Computed values

Q: What does GGA-PBEsol give for W3O8 (Cmmm) (remark: doubtful: it includes the strain energy of another functional's geometry)?
A: The formation energy per atom is -2.1 eV atom⁻¹.
In experiments on W3O8 (phase not stated), the formation enthalpy is -2270 kJ/mol.

Task: estimate the GGA-PBE result for the (100) surface of Ni3Fe (I4/mmm) (3.5 Å film).
Answer: near-Fermi-level density of states (DOS, window half-width ≈ 0.2 eV) 1.300 states/eV per atom, spin polarization near the Fermi level -65.56 % and largest single-site spin moment (m_max) 3.011 μ_B